{"formula": "ScAlWO6", "sg": "P-31c", "xc": "TPSS", "remark": "doubtful: it includes the strain energy of another functional's geometry", "formation energy [eV/atom]": -2.66}
{"formula": "Ag3Cd2BiO6", "sg": "C2/m", "xc": "mBEEF", "formation energy [eV/atom]": -0.84}
{"formula": "NaAgTiF6", "sg": "P312", "xc": "DFT (PBEsol)", "formation energy [eV/atom]": -2.73}
{"formula": "CoGe2", "sg": "Pnnm", "xc": "DFT (PBEsol)", "formation energy [eV/atom]": -0.13}
{"formula": "CuAgGeSeTe2", "sg": "P2_1", "xc": "DFT (r2SCAN)", "formation energy [eV/atom]": -0.13}
{"formula": "Cs3Au2I", "sg": "P4/mmm", "xc": "WC", "formation energy [eV/atom]": -0.69}
{"formula": "Rb2SeI4", "sg": "I4/mmm", "xc": "hybrid DFT (HSE06)", "formation energy [eV/atom]": -1.00}
{"formula": "HfThBr8", "sg": "I-4m2", "xc": "r2SCAN+D3(BJ)+SOC", "remark": "doubtful: it includes the strain energy of another functional's geometry", "formation energy [eV/atom]": -1.90}
{"formula": "TiNiSi2", "sg": "P4/nmm", "xc": "OFR2", "remark": "doubtful: it includes the strain energy of another functional's geometry", "formation energy [eV/atom]": -0.58}
{"formula": "Ca6SeTeS4", "sg": "C2", "xc": "PET-OMAD-S (machine-learned potential)", "formation energy [eV/atom]": -2.07}
{"formula": "RuB", "sg": "P6_3/mmc", "xc": "PET-OMAD-S (machine-learned potential)", "formation energy [eV/atom]": -0.25}
{"formula": "Pt3S2", "sg": "R32", "xc": "DFT (PBEsol)", "formation energy [eV/atom]": -0.08}
{"formula": "BaZrCo2", "sg": "P4/mmm", "xc": "MACE-MPA-0 (machine-learned potential)", "formation energy [eV/atom]": 0.18}
{"formula": "YPdAs", "sg": "P6_3mc", "xc": "PET-OMAD-S (machine-learned potential)", "formation energy [eV/atom]": -1.21}
{"formula": "ordered MgS0.6Se0.4", "sg": "I-4m2", "xc": "r2SCAN+D3(BJ)", "remark": "doubtful: it includes the strain energy of another functional's geometry", "formation energy [eV/atom]": -1.61}
{"formula": "MnGe4", "sg": "Im-3m", "xc": "PET-OMat-S (machine-learned potential)", "formation energy [eV/atom]": 0.15}